Calculated properties

Calculations on monoclinic LaYO₃ (space group C2/m) with DFT (r2SCAN) (remark: doubtful: the cell and its end members may not have kept one structure) yield an energy of mixing from La2O3 and Y2O3 in the P-3m1 structure of 28.33 meV/atom.